According to PBEsol with a finer k-mesh on r2SCAN+rVV10 geometries, an MFM capacitor at V = 0 (film: Pca21 Hf$_{0.5}$Zr$_{0.5}$O$_2$ (001), both electrodes: Mo (110)) (8 cation planes thick, ordered alloy, bcc Mo strained to fit the film, abrupt single-domain model, polarization counted from cubic fluorite, with 1/2 O added and 1/2 H added for each outermost cation at its top interface, at the bottom electrode) (remark: the same calculation in r2SCAN+rVV10 missed its lab check; includes any change in the interface's bonding) has an n-type Schottky barrier for P away from the electrode relative to P toward it of 0.17 eV.
According to PBEsol with a finer k-mesh on r2SCAN+rVV10 geometries, (0001)-oriented wurtzite Al$_{0.67}$Sc$_{0.33}$N between short-circuited titanium-terminated TiN(111) electrodes (8 cation planes thick, ordered alloy with zigzag chains of the rarer cation, at +1% biaxial strain, rock-salt TiN strained to fit the film, abrupt single-domain model) (remark: the same calculation in r2SCAN+rVV10 missed its lab check; includes any change in the interface's bonding) has an n-type Schottky barrier for P away from the electrode relative to P toward it of -0.94 eV.
According to r2SCAN+rVV10, a shorted capacitor of wurtzite GaN (0001) between Ir(111) electrodes (8 cation planes thick, fcc Ir strained to fit the film, abrupt single-domain model) (remark: this method missed its lab check; includes any change in the interface's bonding) has an n-type Schottky barrier for P away from the electrode relative to P toward it of -0.56 eV, a thick-film-scaled change in the interfacial barrier E$_C$ − E$_F$ on ferroelectric switching (P away from minus toward the electrode) of -0.55 eV and an effective screening length of -0.018 Å.
At the PBEsol with a finer k-mesh on r2SCAN+rVV10 geometries level, the TiN/o-Hf$_{0.5}$Zr$_{0.5}$O$_2$/TiN stack in short circuit ((001)-oriented Pca2_1 film, Ti-terminated (111) electrodes) (8 cation planes thick, ordered alloy, rock-salt TiN strained to fit the film, abrupt single-domain model, polarization counted from cubic fluorite, with 1/6 O added for each outermost cation at its top interface, at the bottom electrode) (remark: the same calculation in r2SCAN+rVV10 missed its lab check; sensitive to spin; includes any change in the interface's bonding) shows an n-type Schottky barrier for P away from the electrode relative to P toward it of 0.26 eV.
According to PBEsol on r2SCAN+rVV10 geometries, the SrNbO$_3$(001)/wz-Al$_{0.67}$Sc$_{0.33}$N(0001)/SrNbO$_3$(001) heterostructure in short circuit with SrO electrode termination at both interfaces (8 cation planes thick, ordered alloy with zigzag chains of the rarer cation, cubic perovskite SrNbO3 strained to fit the film, abrupt single-domain model) (remark: the same calculation in r2SCAN+rVV10 missed its lab check; an electrode reconstructed; carriers spilled into the film in r2SCAN+rVV10, so barriers and fields reflect a pinned band edge, not the interface; includes any change in the interface's bonding) has an n-type Schottky barrier for P away from the electrode relative to P toward it of 2.08 eV.
According to PBEsol with a finer k-mesh on r2SCAN+rVV10 geometries, an MFM capacitor at V = 0 (film: Pca21 ZrO$_2$ (001), both electrodes: Mo (110)) (6 cation layers thick, bcc Mo strained to match the film, single domain with abrupt interfaces, polarization relative to cubic fluorite) (remark: the same calculation in r2SCAN+rVV10 missed its lab check; the film is so thin that its interfaces distort its middle; includes any change in the interface's bonding) has an n-type Schottky barrier for P away from the electrode relative to P toward it of 0.09 eV.
According to TASK on r2SCAN+rVV10 geometries, a shorted capacitor of polar (Pca21) Hf0.5Zr0.5O2 (001) between W(110) electrodes (8 cation planes thick, ordered alloy, bcc W strained to fit the film, abrupt single-domain model, polarization counted from cubic fluorite, with W in place of all the outermost cations and 1 O added for each outermost cation at its top interface, at the top electrode) (remark: the same calculation in r2SCAN+rVV10 missed its lab check; includes any change in the interface's bonding) has an n-type Schottky barrier for P away from the electrode relative to P toward it of 0.95 eV.
At the LDA on r2SCAN+rVV10 geometries level, a shorted capacitor of tetragonal (P4mm) PbTiO3 (001) between SrO-ended SrRuO3(001) electrodes (17 cation planes thick, ending in TiO2, cubic perovskite SrRuO3 strained to fit the film, abrupt single-domain model, with Zr in place of all the outermost cations at its top interface, at the top electrode) (remark: the same calculation in r2SCAN+rVV10 missed its lab check; sensitive to spin; a band edge is near the Fermi level in r2SCAN+rVV10, so carriers may spill into the film; carriers spilled into the film in r2SCAN+rVV10, so barriers and fields reflect a pinned band edge, not the interface; includes any change in the interface's bonding) shows an n-type Schottky barrier for P away from the electrode relative to P toward it of 0.76 eV.